| Formula | Space group | Functional | Result |
|---|---|---|---|
| tetragonal Ba₂Pd₄ZnIn₃ | P4̄m2 | r2SCAN | worst-axis resistivity scaling figure of merit ρ0 × λ 28.1 ×10⁻¹⁶ Ω m² |
| monoclinic Y₂PdZn₂ | C2/m | r2SCAN | worst-axis resistivity scaling figure of merit ρ0 × λ 39.0 ×10⁻¹⁶ Ω m² |
| orthorhombic ZrTaNi₂ | Amm2 | r2SCAN | worst-axis resistivity scaling figure of merit ρ0 × λ 18.7 ×10⁻¹⁶ Ω m² |
| CaFe6Al6 | Immm | r2SCAN | worst-axis resistivity scaling figure of merit ρ0 × λ 29.7 ×10⁻¹⁶ Ω m²; transport spin polarization Pt 50 % |